First-principles data

r²SCAN predicts that monoclinic barium vanadium sulfide (space group Cc) (absolute temperature 300 K) has a κ_ph of 1.2 W/mK, a lattice thermal conductivity κ_l in the absence of isotopic disorder of 1.2 W/mK, a κ_L at 100 nm grain size of 0.98 W/mK, a lattice contribution to the thermal diffusivity of 0.74 mm²/s, an isochoric heat capacity per unit volume of 1.58 MJ/(m³ K) and a heat-capacity-weighted anharmonic linewidth (% of frequency) of 3.1.
r2SCAN+U predicts that monoclinic Mn1 O6 Sr2 U1 (space group P2_1/c) (absolute temperature 600 K) has a lattice thermal conductivity along the a axis of 1.8 W/mK, a b-axis lattice thermal conductivity of 1.7 W/mK and a κ_lat (c axis) of 1.8 W/mK.
r2SCAN+U predicts that rhombohedral nickel trifluoride (space group R-3) (absolute temperature 300 K) has a κ_ph of 12 W/mK, a lattice thermal conductivity κ_l in the absence of isotopic disorder of 12 W/mK, a κ_L at 100 nm grain size of 8.0 W/mK, a lattice contribution to the thermal diffusivity of 3.9 mm²/s, an isochoric heat capacity per unit volume of 3.07 MJ/(m³ K) and a heat-capacity-weighted anharmonic linewidth (% of frequency) of 1.9.
r2SCAN+rVV10 predicts that monoclinic Ge1 O6 Pd2 (space group C2/m) (absolute temperature 300 K) has a lattice thermal conductivity along the a axis of 55 W/mK, a b-axis lattice thermal conductivity of 100 W/mK and a κ_lat (c axis) of 43 W/mK.
r²SCAN predicts that CdGeO3 ilmenite (space group R-3) (at 600 K) has a κ_ph of 4.3 W/mK, a lattice thermal conductivity κ_l in the absence of isotopic disorder of 4.3 W/mK, a κ_L at 100 nm grain size of 3.2 W/mK, a lattice contribution to the thermal diffusivity of 1.3 mm²/s, an isochoric heat capacity per unit volume of 3.38 MJ/(m³ K) and a heat-capacity-weighted anharmonic linewidth (% of frequency) of 4.0.
r²SCAN gives rhombohedral Ge2 Nb2 Ru3 (space group R3m) (absolute temperature 600 K) a lattice thermal conductivity along the a axis of 7.0 W/mK, a b-axis lattice thermal conductivity of 7.0 W/mK and a κ_lat (c axis) of 5.8 W/mK.
r²SCAN gives trigonal Ac3 Ga5 O14 Pb1 (space group P321) (absolute temperature 300 K) a κ_ph of 1.3 W/mK, a lattice thermal conductivity κ_l in the absence of isotopic disorder of 1.3 W/mK, a κ_L at 100 nm grain size of 1.2 W/mK, a lattice contribution to the thermal diffusivity of 0.57 mm²/s, an isochoric heat capacity per unit volume of 2.29 MJ/(m³ K) and a heat-capacity-weighted anharmonic linewidth (% of frequency) of 3.7.
r2SCAN+rVV10 gives GeSiSe3 (space group C2/m) (at 600 K) a lattice thermal conductivity along the a axis of 1.6 W/mK, a b-axis lattice thermal conductivity of 4.6 W/mK and a κ_lat (c axis) of 0.42 W/mK.